Al₂BiSb₂ (P3m1, No. 156), gap: HSE06, wavelength: 365, period: 100, width: 30, height: 150
functional: Meep, on r2SCAN
wire-grid extinction ratio at 365 nm: 57.9 dB
wire-grid transmittance at 365 nm: 57 %

Ta₃W₄GeSi₁₃ (C2, No. 5)
functional: Meep, on r2SCAN+rVV10
wire-grid extinction ratio at 365 nm: 53.2 dB
wire-grid transmittance at 365 nm: 55 %

Bi25FeO39 (P1)
functional: Meep, on r2SCAN+U with the gap of HSE06
wire-grid extinction ratio at 365 nm: 0.6 dB
wire-grid transmittance at 365 nm: 96 %

higher manganese silicide Mn₄Si₇
functional: Meep, on r2SCAN+rVV10 with the gap of HSE06
wire-grid extinction ratio at 365 nm: 26.5 dB
wire-grid transmittance at 365 nm: 65 %

PaB12 (P63/mmc)
functional: Meep, on r2SCAN
wire-grid extinction ratio at 365 nm: 23.4 dB
wire-grid transmittance at 365 nm: 66 %

La4Al3O10 (I4/mmm)
functional: Meep, on r2SCAN
wire-grid extinction ratio at 365 nm: 1.9 dB
wire-grid transmittance at 365 nm: 89 %

BiSiSe₃ (R-3, No. 148)
functional: Meep, on r2SCAN with the gap of HSE06
wire-grid extinction ratio at 365 nm: 47.8 dB
wire-grid transmittance at 365 nm: 55 %

Ir2Te5 (P1), gap: HSE06, wavelength: 365, period: 100, width: 30, height: 150
functional: Meep, on r2SCAN+rVV10
wire-grid extinction ratio at 365 nm: 43.7 dB
wire-grid transmittance at 365 nm: 62 %

YZnSi (P6₃/mmc, No. 194)
functional: Meep, on r2SCAN
wire-grid extinction ratio at 365 nm: 28.3 dB
wire-grid transmittance at 365 nm: 65 %

Ti₂NbO₃ (P-62m, No. 189)
functional: Meep, on r2SCAN+U
wire-grid extinction ratio at 365 nm: 26.1 dB
wire-grid transmittance at 365 nm: 66 %

ScNb3O6 (P6322), gap: HSE06, wavelength: 365, period: 100, width: 30, height: 150
functional: Meep, on r2SCAN with the gap of HSE06
wire-grid extinction ratio at 365 nm: 23.4 dB
wire-grid transmittance at 365 nm: 68 %

Tm₂BiO₂ (I4/mmm, No. 139)
functional: Meep, on r2SCAN
wire-grid extinction ratio at 365 nm: 9.9 dB
wire-grid transmittance at 365 nm: 80 %

Re₈CuAl₅ (P4/mmm, No. 123)
functional: Meep, on r2SCAN
wire-grid extinction ratio at 365 nm: 47.7 dB
wire-grid transmittance at 365 nm: 59 %

Li₅Cd₄SnSb₃ (P-42m, No. 111), gap: HSE06, wavelength: 365, period: 100, width: 30, height: 150
functional: Meep, on r2SCAN with the gap of HSE06
wire-grid extinction ratio at 365 nm: 51.0 dB
wire-grid transmittance at 365 nm: 59 %

NaCaLa₆Al₁₂Th₈Si₁₂O₂₀ (R-3m, No. 166)
functional: Meep, on r2SCAN
wire-grid extinction ratio at 365 nm: 25.3 dB
wire-grid transmittance at 365 nm: 66 %

Hf₃Ta₂Si₃B (P6₃/mcm, No. 193)
functional: Meep, on r2SCAN
wire-grid extinction ratio at 365 nm: 31.7 dB
wire-grid transmittance at 365 nm: 65 %

HgGe₅Si₂SbAs (Imm2, No. 44)
functional: Meep, on r2SCAN
wire-grid extinction ratio at 365 nm: 54.7 dB
wire-grid transmittance at 365 nm: 58 %

half-Heusler LuNiBi (F-43m, No. 216), gap: HSE06, wavelength: 365, period: 100, width: 30, height: 150
functional: Meep, on r2SCAN with the gap of HSE06
wire-grid extinction ratio at 365 nm: 32.6 dB
wire-grid transmittance at 365 nm: 64 %

TaGeAs (P4/nmm, No. 129)
functional: Meep, on r2SCAN
wire-grid extinction ratio at 365 nm: 55.6 dB
wire-grid transmittance at 365 nm: 58 %

Bi₂SeS₂ (Pnma, No. 62)
functional: Meep, on r2SCAN with the gap of HSE06
wire-grid extinction ratio at 365 nm: 50.8 dB
wire-grid transmittance at 365 nm: 55 %

VGaSi (Cmcm, No. 63)
functional: Meep, on r2SCAN+D4
wire-grid extinction ratio at 365 nm: 46.0 dB
wire-grid transmittance at 365 nm: 61 %

NaLaAl₃Si₅ (P3m1, No. 156)
functional: Meep, on r2SCAN
wire-grid extinction ratio at 365 nm: 42.9 dB
wire-grid transmittance at 365 nm: 62 %

CsFe₂As₂ (I4/mmm, No. 139)
functional: Meep, on r2SCAN with the gap of HSE06
wire-grid extinction ratio at 365 nm: 21.6 dB
wire-grid transmittance at 365 nm: 66 %

Hf₂Co₂SnBi (P-4m2, No. 115)
functional: Meep, on r2SCAN
wire-grid extinction ratio at 365 nm: 43.8 dB
wire-grid transmittance at 365 nm: 62 %